First-principles data

- tetragonal ordered LaNiGe0.5Si0.5 in P4mm, substitutional As on the Si site (AsSi), 1/4 substitution: r²SCAN substitution energy -0.85 eV
- Mn5ZnGa4 in P4/mmm: DFT-LDA density of states within about 0.4 eV of the Fermi level 0.654 states/eV per atom, spin polarisation near the Fermi level -22.09 %, largest spin moment on one atom 2.335 μB
- tetragonal ordered Zn0.25Cd0.25Hg0.5Te in P-42m: GGA-PBEsol energy of formation -0.27 eV/atom
- rhombohedral Ru2Co3Ni2 in R3m, (11-20)-oriented surface, slab thickness = 3.8 Å: r²SCAN density of states within about 0.2 eV of the Fermi level 1.057 states/eV per atom, spin polarisation near the Fermi level -41.87 %, largest spin moment on one atom 2.167 μB
- tetragonal RhPt in I41/amd, (110)-oriented surface, slab thickness = 9.5 Å: HSE12s work function 5.12 eV
- monoclinic ordered HgSi0.25Ge0.75S in Cm: PET-OMAD-S (machine-learned potential) volume 21.9 Å³/atom
- Ru2CoCuAl2 in P4/mmm, (110) surface, 8.2 Å film: vdW-DF2 (remark: doubtful: it includes the strain energy of another functional's geometry) surface energy 1.41 J/m2
- tetragonal La2AgCu in P4/mmm, (110)-oriented surface, slab thickness = 13.1 Å: HSE (remark: doubtful: it includes the strain energy of another functional's geometry) surface energy 0.81 J/m2
- tetragonal BaPt4Al4 in I4/m, (101)-oriented surface, slab thickness = 8.2 Å: r2SCAN+SOC surface energy 1.47 J/m2
- monoclinic Cs2BaCd2Te4 in C2/m, (010)-oriented surface, slab thickness = 4.7 Å: HSE theoretical smallest direct gap 2.693 eV
- tetragonal V2Sn in I4/mmm, (101)-oriented surface, slab thickness = 15.2 Å: MS0 density of states within about 0.2 eV of the Fermi level 0.807 states/eV per atom
- triclinic AgLiCdSiSeS3 in P1: PET-OMAD-S+D3(BJ) (machine-learned potential) volume 20.7 Å³/atom